First-principles data

Within r²SCAN+rVV10, Ag2MgInTe4 (silver magnesium indium telluride) [I-4] is found to have a volume of 32.7 Å³/atom.
C14H14Cl2HgN2O [P-1] was studied in r²SCAN+rVV10, where its nearest neighbours (H–Cl) equals 2.52 Å.
Within r²SCAN+U shifted to the HSE06 gap, Sr3CoNbO7 (strontium cobalt niobium oxide) [Aea2] is found to have a calculated onset above band gap of 0.91 eV, an onset of direct absorption at 10 per μm of 3.44 eV, a direct absorption at 589 nm of 0.00 per μm and an efficiency of an ideal solar cell 0.5 μm thick by direct absorption of 5.1 %.
intermetallic ScZrRuZn [F-43m] was studied in DFT (r2SCAN), where its interband ε2 (0.5 eV) equals 41, its interband ε2 (0.75 eV) equals 43, its interband ε2 (1 eV) equals 27, its interband ε2 (1.25 eV) equals 23, its interband ε2 (1.5 eV) equals 22 and its interband ε2 (2 eV) equals 17.
Within hybrid DFT (HSE06), C12H8O3S [P-1] is found to have a calculated band gap of 4.07 eV.
Ge4SiSe6 [Cc] was studied in r²SCAN+rVV10, where its energy above hull equals 131 meV/atom, its cohesive energy equals 3.57 eV/atom and its density equals 4.37 g/cm³.
Cu2CdGeSe2S2 [C2] was studied in GW (G0W0@r²SCAN), where its quasiparticle weight at valence top equals 0.69 and its quasiparticle weight at conduction bottom equals 0.76.
Within DFT (r2SCAN), KPtAtO6 [P312] is found to have a calculated least direct gap of 1.34 eV, a calculated band gap with spin-orbit coupling of 1.09 eV and a calculated least direct gap with spin-orbit coupling of 1.15 eV.
ordered Ba0.25Sr0.5Ca0.25 [Pmm2] was studied in DFT (r2SCAN), where its volume equals 55.3 Å³/atom.
Cs2NiPu3O12 (cesium nickel plutonium oxide) [R-3m] was studied in DFT (r2SCAN), where its site moments (Ni) equals 1.52 μB.
Y5Sc4Ir4 [I4/m] was studied in DFT (r2SCAN), where its nearest neighbours (Sc–Ir) equals 2.66 Å and its nearest neighbours (Y–Ir) equals 2.93 Å.
Within DFT (r2SCAN), Ti2CuB2 (titanium copper boride) [Cmmm] is found to have a reflectance (450 nm) of 41 %, a reflectance (550 nm) of 49 %, a reflectance (633 nm) of 47 % and a reflectance (650 nm) of 47 %.
Within DFT (r2SCAN), the 237Np Mössbauer spectrum of Ca2NpIr3 [R-3m] is found to have an isomer shift against NpAl2 (Np) of -44 mm/s.
Within DFT (r2SCAN), MgAuZn [I4mm] is found to have a width of hyperbolic range of 0.00 eV and a mean interband ε2 from 800 to 2500 nm of 23.
intermetallic Ta3Ru5 [Cmmm] was studied in DFT (r2SCAN), where its interband ε2 (0.5 eV) equals 53, its interband ε2 (0.75 eV) equals 38, its interband ε2 (1 eV) equals 36, its interband ε2 (1.25 eV) equals 34, its interband ε2 (1.5 eV) equals 30 and its interband ε2 (2 eV) equals 27.
Within DFT (r2SCAN), Heusler LaAg2In (remark: metallic, and in good metals electrons carry most of the heat) is found to have a bulk over shear modulus of 3.59, a longitudinal sound speed of 3.44 km/s, a transverse sound speed of 1.55 km/s, a mean sound speed of 1.75 km/s, a Debye temperature of 182 K and a minimum lattice thermal conductivity of 0.45 W/(m K).
intermetallic BaPtAl3 [I4mm] was studied in DFT (r2SCAN), where its mean Bader basin volume (Ba) equals 25.0 Å³, its mean Bader basin volume (Pt) equals 36.6 Å³ and its mean Bader basin volume (Al) equals 16.5 Å³.
C5H5AuClNO [P-1] was studied in hybrid DFT (HSE06), where its calculated band gap equals 2.90 eV.
Within DFT (r2SCAN), intermetallic La3Fe2Ru4 [P-1] is found to have a states at the Fermi level of 0.86 per eV per atom.
Nd2GeB2O8 [Pbcn] was studied in DFT (r2SCAN), where its nearest neighbours (B–O) equals 1.43 Å, its nearest neighbours (Ge–O) equals 1.73 Å and its nearest neighbours (Nd–O) equals 2.34 Å.
Within r²SCAN+rVV10, Rb2K2ZnSb2 (rubidium potassium zinc antimonide) [R-3m] is found to have an energy above hull of 21 meV/atom, a cohesive energy of 2.08 eV/atom, a density of 3.02 g/cm³ and a formation energy with spin-orbit coupling of -0.537 eV/atom.
Within r²SCAN+U, CaLaV2O6 (calcium lanthanum vanadium oxide) [Pm] is found to have a mean Bader charge (Ca) of 1.61 e, a mean Bader charge (La) of 2.15 e, a mean Bader charge (V) of 2.07 e and a mean Bader charge (O) of -1.32 e.
Within DFT (r2SCAN), intermetallic LaCu6Al5 [Fddd] is found to have an electrons per atom (filled shells, Al 3p) of 2.5 and a band centre from the Fermi level (filled shells, Al 3p) of -3.67 eV.
Within r²SCAN+rVV10, Ba3SbO [Pm-3m] is found to have a bulk modulus of 46 GPa.